With linear response in r²SCAN, we obtain for Nb$_2$CSe$_2$ (space group P$\bar{3}$m1, #164) an electron-phonon coupling λ of 0.38.
Calculations on ScOF (space group R$\bar{3}$m, #166) with HSE06 yield a theoretical band gap of 6.26 eV.
Calculations on CuEr3SiS7 (space group P6_3) with r2SCAN yield a hydrostatic piezoelectric coefficient of 12.8 pC/N, a least principal strain coefficient in a field along the polar axis of -16.5 pC/N, a largest piezoelectric shear coefficient of 49.6 pC/N and a largest coupling of a shear thickness vibration of 23.1 %.
With r2SCAN, we obtain for Sn$_2$KCsO$_3$ (space group Cm, #8) a volume of 23.9 Å³ per atom.
Calculations on Rb$_2$C$_4$O$_8$ (space group C2/m, #12) with HSE06 yield a theoretical least direct gap of 4.81 eV and a density of 2.23 g/cm³.
Calculations on YSbO$_4$ (space group P2/c, #13) with a calculation of effective masses (r²SCAN on HSE06's structure, without spin-orbit coupling) yield a mean hole mass of 3.38 mₑ, a density-of-states mass of the electrons of 0.49 mₑ, an electron mass in the lightest direction of 0.45 mₑ, an electron mass in the heaviest direction of 0.60 mₑ, an electrons' distance to the next band at their edge of 2.10 eV and a density-of-states mass of the holes of 6.60 mₑ.
With vdW-DF-cx, we obtain for rock-salt SnSe a density of 6.16 g/cm³, an energy above competing phases of 7 meV/atom and a states at Fermi level of 0.02 per eV per atom. In experiments on SnSe (Pnma), the density is 6.18 g/cm³ (theoretical (fully dense) density).
With r²SCAN+rVV10, we obtain for Sn$_4$Ca$_3$Te$_7$ (space group R$\bar{3}$m, #166) a density of 5.47 g/cm³ and a cohesive energy of 3.66 eV/atom.
With r2SCAN, we obtain for AlPtTi (space group P6$_3$/mmc, #194) a net magnetic moment of 0.00 μB per atom.
Calculations on HfZnN$_2$ (space group P3m1, #156) with r2SCAN yield a volume of 12.1 Å³ per atom.
Calculations on Li2Hg2Te3 (space group Imm2) with HSE06 yield a theoretical least direct gap of 0.82 eV.
With r2SCAN, we obtain for Mg$_6$Sc (space group R$\bar{3}$m, #166) a net magnetic moment of 0.00 μB per atom.